Si(100)-(2×1):H with one H on each dimer atom, etch step (*Si)2SiF2 + H2O(g) → (*Si)SiF2(OH) + *SiH (H2O breaking the Si-Si back bond; once the site has reacted with 1 HF), surface unit cell of 1.18 nm² by r2SCAN+rVV10 → zero-point energy contribution to the activation energy from the adsorbed state -0.03 eV, zero-point vibrational energy correction to the TS energy, with separated reactants as the zero of energy 0.03 eV, zero-point vibrational energy correction to the adsorption energy before reaction 0.06 eV, ΔZPE of reaction (separated reactants → product) 0.02 eV
OH-terminated α-quartz SiO<sub>2</sub>(0001) (geminal silanols, 9.7 OH/nm²), etch step (*O)2SiF2 + COF2(g) → (*O)SiF3 + *OCOF (COF2 breaking the Si-O back bond), 1.44 nm² supercell by r2SCAN+rVV10 → zero-point contribution to the activation barrier measured from the adsorbed reactant 0.01 eV, change in zero-point energy from the separated reactants to the transition state 0.04 eV, ΔZPE_ads (before reaction) 0.03 eV, ΔZPE of reaction, from isolated reactants to product 0.06 eV